bare (100)-oriented silicon surface with asymmetric dimers in a primitive (2×2) pattern, Cl atom (bonded to Si of the surface; one of 2 alike) of reacted WCl5 (split into Cl3W (on Si) and 2 × Cl (on Si)), coverage 0.85 × 10¹⁴ cm⁻²
functional: r2SCAN+rVV10
remark: other products may be lower
bond length Cl-Si (to the surface): 2.07 Å
height above the adsorbate-free surface's top heavy atom: 1.7 Å